r2SCAN predicts that Au2GaSc4Zn in R-3m has an interband ε_2 at 0.5 eV of 25, an interband ε_2 at 0.75 eV of 9.6, an interband ε_2 at 1 eV of 10, an interband ε_2 at 1.25 eV of 11, an interband ε_2 at 1.5 eV of 9.5 and an interband ε_2 at 2 eV of 12. r2SCAN gives BaPd3In2 in P6/mmm a CIELAB lightness of 80, a CIE 1976 a* coordinate of -1, a colour coordinate b* of 15 and a metric chroma C*_ab of 15. r2SCAN + SOC gives AgRbS in Cmcm a r2SCAN gap with SOC of 2.41 eV. r2SCAN+U predicts that MnNb3O24P6 in P1 has an electron effective mass at 2° from [011] of 2.2 mₑ, an electron effective mass at 11° from [01−1] of 11 mₑ and an electron mass in a direction 11° away from the perpendicular to the b–c plane of 13 mₑ. r2SCAN predicts that YMg4Ag in P-62m has a 4d orbital population per Y atom (occupied states) of 2.7, a DOS-weighted average of E − E_F over occupied Y 4d states of -1.24 eV, a 4d orbital population per Ag atom (occupied states) of 9.8 and a DOS-weighted average of E − E_F over occupied Ag 4d states of -5.42 eV. r2SCAN+rVV10 gives GeP4Sr3 in Pnma a formation energy relative to the convex hull of 75 meV/atom, an E_coh of 3.98 eV/atom and a theoretical density of 3.83 g/cm3. r2SCAN gives AgGaSc4Zn2 in R-3m (remark: metallic, and in good metals electrons carry most of the heat) a Pugh's ratio B/G of 1.86, a longitudinal acoustic velocity of 5.21 km s⁻¹, a sound velocity v_T (shear mode) of 2.91 km s⁻¹, a v_m of 3.24 km s⁻¹, a Debye temperature (Θ_D) of 362 K and a theoretical minimum κ_L of 0.86 W m-1 K-1. r2SCAN gives NiPdPt2 in R-3m a density of states at the Fermi level of 0.58 per eV per atom. r2SCAN+rVV10 predicts that FrAlBr4 in Pnma has a zz component of the Fr electric-field-gradient tensor in its principal axis system of -7.33 ×10²¹ V/m², a (V_xx − V_yy)/V_zz at the Fr site of 0.26, a zz component of the Al electric-field-gradient tensor in its principal axis system of -0.35 ×10²¹ V/m², a (V_xx − V_yy)/V_zz at the Al site of 0.59, an absolute value of eQV_zz/h at the aluminum nucleus of 1.25 MHz and a frequency of the uppermost Al NQR line of 0.353 MHz. r2SCAN predicts that Ag2O5SiTi in P4/nmm has a heat of formation of -2.13 eV/atom. r2SCAN predicts that K3O6Sr2Tc in C2/m has a formation energy relative to the convex hull of 24 meV/atom, an E_coh of 4.57 eV/atom and a theoretical density of 4.19 g/cm3. r2SCAN+U gives BiCuNiO4 in Imma a density of states at the Fermi level of 0.081 per eV per atom. r2SCAN predicts that In2MgSrZn in I4mm has an average Sr Bader charge of 1.34 e, an average Mg Bader charge of 1.21 e, an average Zn Bader charge of -0.98 e and an average In Bader charge of -0.79 e. r2SCAN gives Hf2MgN6Sc3 in C2/m a wavelength of the reflectance dip of 720 nm and a dip reflectivity R_dip of 3 %. r2SCAN predicts that La2In8Al in P4/mmm has a shear elastic modulus of 24.1 GPa, a Young's modulus of elasticity of 62.7 GPa, a Poisson ratio of 0.30, a theoretical density of 6.95 g/cm3, a modulus of hydrostatic compression of 52.9 GPa and a universal anisotropy factor A_U of 0.09. r2SCAN+rVV10 gives AlBr7Se in Pc a m*_DOS (electrons) of 6.3 mₑ, a 300 K effective density of conduction-band states N_C of 4e+20 cm⁻³, a ΔE to next CB of 0.00 eV, a hole mass of 5.7 mₑ, a valence band DOS mass of 9.2 mₑ and an effective density of states in the valence band at 300 K of 7e+20 cm⁻³.